Simulation summary

Calculations on the decomposition of surface-bound MoCl2 to surface-bound MoCl and Cl on Mo(110) with 7.1 coadsorbed N atoms per nm² (in-plane cell area 1.12 nm²) with rev-vdW-DF2 (remark: this method puts whole depositions too far uphill; the layer rearranges into a higher form than its reference, and a lower one may exist) yield a reaction energy (each species adsorbed separately) of -0.24 eV.
Calculations on LaRhGe3 [I4mm] (DFT-r2SCAN optimised crystal structure) with LAK yield a product ρλ of resistivity and mean free path (constant mean free path, along a) of 20.4 ×10⁻¹⁶ Ω m², a product ρλ of resistivity and mean free path (constant mean free path, along c) of 17.5 ×10⁻¹⁶ Ω m² and a product ρλ of resistivity and mean free path (constant mean free path, from the conductivity's mean over directions) of 19.3 ×10⁻¹⁶ Ω m².
Calculations on the Si + Re system (two neutral atoms in free space) (lowest-energy electronic solution found, classical scattering integral over the repulsive part of the pair potential, energy as E_CM) with scalar-relativistic Hartree-Fock (remark: not checked against measurements) yield a momentum-transfer cross section (at 100 eV) of 4.03 Å², a momentum-transfer cross section (at 300 eV) of 2.45 Å², a momentum-transfer cross section (at 1000 eV) of 1.27 Å² and a momentum-transfer cross section (at 3000 eV) of 0.643 Å².
Calculations on ZnEt2 adsorbed on fluorinated monoclinic ZrO2(-111), with 18.0 F per nm² (molecularly adsorbed at 0.75 per nm²) with r2SCAN+rVV10 (remark: the surface is metastable, as it has a lower form; a bond of the surface opens) yield a shortest bond from adsorbate H to surface Zr of 2.33 Å, a largest change in Zn-C bond length on adsorption of 0.028 Å and a largest change in C-H bond length on adsorption of 0.010 Å.
With PBEsol ΔSCF on r2SCAN+rVV10 geometries, we obtain for an F atom (bonded to Si, and to Ru of the surface) of intact adsorbed SiMe3F on (2×2)-O/Ru(0001) (0.25 ML, hcp hollow) (adsorbed at a surface density of 0.99 × 10¹⁴ per cm²) (remark: not checked against measurements) a core-level F 1s binding-energy shift (relative to F bonded to Si in gaseous SiMe3F, after adding the adsorbate-free surface's work function) of -0.53 eV.
With PBEsol + transition-state theory with r2SCAN vibrations, we obtain for Lu vacancy in LuSi [Cmcm] (remark: the same calculation in r2SCAN missed its lab check on diffusion in compounds) a log10 of the defect's own diffusion coefficient in cm²/s at 300 °C (along c) of -21.5.
Calculations on atomic H on CHC-precovered Rh(111) (4.0 CHC/nm²) (in-plane cell area 1.01 nm²) with rev-vdW-DF2 (remark: the surface itself rearranges) yield a shortest bond from adsorbate H to surface Rh of 1.82 Å.
Calculations on the band of the antisymmetric Si-H stretch of SiH2 bonded to two Si (one mode per cell) at the reacting site after the step SiH2(g) → SiH2* (at the two atoms of one dimer (bare Si and bare Si)) on pristine Si(001)(2×1) (in-plane cell area of 2.4 nm²) with rev-vdW-DF2 (remark: not checked against measurements; the product may have lower forms) yield an infrared intensity (per cell, field normal to the surface) of 0.0 km/mol.
With B2GP-PLYP-D3(BJ)//ωB97X-D3(BJ), we obtain for the gas-phase ion-pair formation e⁻ + MoOCl(NH2) → MoO(NH2)⁺ + Cl⁻ + e⁻ (remark: not checked against measurements; a ground state's spin is unsure) a thermochemical threshold energy at 0 K of 8.48 eV.
With r2SCAN+rVV10, we obtain for the reaction Ru(chd)(CO)2* + H2 → Ru(chd)(CO)2(H2) (which leaves the surface) on amorphous Si3N4 with 4.3 NH2 and 4.3 NH per nm², carrying the product of Ru(chd)(CO)3 → Ru(chd)(CO)2* + CO (1.16 nm² cell) (remark: not checked against measurements; its edge-sharing tetrahedra may be unusually reactive; one patch of a glass that a learned potential made; the slab has a lower form) an activation barrier (from the adsorbed state) of 0.85 eV, a transition-state energy (relative to the separated reactants) of 0.66 eV, a reaction energy (from the separated reactants to the adsorbed products) of 0.12 eV, a reaction energy (from the separated reactants to the separated products) of 0.78 eV and a desorption energy of the gaseous product of 0.67 eV.
With PBEsol, we obtain for the Cu_5 cluster on a 1T-HfS2 monolayer (most stable cluster geometry obtained, surface reaction not included) (remark: the same calculation in r2SCAN+rVV10 missed its lab check) a binding energy per atom against isolated adatoms (positive if bound) of -0.37 eV, an energy to detach one atom as an isolated adatom of -0.23 eV, an energy per atom relative to the bulk metal of 1.16 eV, a binding energy per atom against free atoms (positive if bound) of 2.92 eV and an energy to split into adsorbed clusters of 3 and 2 atoms of 0.46 eV.
With PBEsol with a finer k-mesh on r2SCAN+rVV10 geometries, we obtain for (0001)-oriented WZ Al0.67Sc0.33N between two shorted SrNbO3(001) electrodes terminated by SrO planes (8 cation planes thick, ordered alloy with zigzag chains of the rarer cation, cubic perovskite SrNbO3 strained to fit the film, abrupt single-domain model) (remark: the same calculation in HSE06 missed its lab check; an electrode reconstructed; carriers spilled into the film in r2SCAN+rVV10, so barriers and fields reflect a pinned band edge, not the interface) an electron barrier (interface that the polarization points away from) of 1.16 eV, an electron barrier (interface that the polarization points toward) of -0.96 eV, a hole barrier (interface that the polarization points away from) of 0.77 eV and a hole barrier (interface that the polarization points toward) of 2.88 eV.